Computed values

Crystal & Space group & Theory & Result \\
\hline
monoclinic MnCa$_5$O$_6$ & C2/m & r2SCAN+U & avg. spin mag. moment per Mn (own + induced) 5 Bohr magnetons \\
Tl2MnGaO6 & P1 & r2SCAN & avg. spin mag. moment per Mn (own + induced) 4 Bohr magnetons \\
rhombohedral CrBe$_2$KF$_8$ & R$\bar{3}$ & r2SCAN+U & avg. spin mag. moment per Cr (own + induced) 3 Bohr magnetons \\
monoclinic Cr$_2$MnSe$_3$S & Cm & r2SCAN & avg. spin mag. moment per Mn (own + induced) 5 Bohr magnetons \\
tetragonal RhCrSbO$_6$ & P4$_2$nm & r2SCAN & avg. spin mag. moment per Cr (own + induced) 2.52 Bohr magnetons; avg. spin mag. moment per Rh (own + induced) 0.52 Bohr magnetons \\
rhombohedral VKRb$_2$I$_6$ & R$\bar{3}$ & r2SCAN+U+rVV10 & avg. spin mag. moment per V (own + induced) 2 Bohr magnetons \\
cubic FeRbFr$_2$F$_6$ & Fm$\bar{3}$m & r2SCAN+U & avg. spin mag. moment per Fe (own + induced) 5 Bohr magnetons \\
tetragonal CuMnScSi$_2$ & I$\bar{4}$m2 & r2SCAN & avg. spin mag. moment per Mn (own + induced) 3.32 Bohr magnetons \\
MgNbMoO6 & P42nm & r2SCAN+U & avg. spin mag. moment per Mo (own + induced) 1 Bohr magnetons \\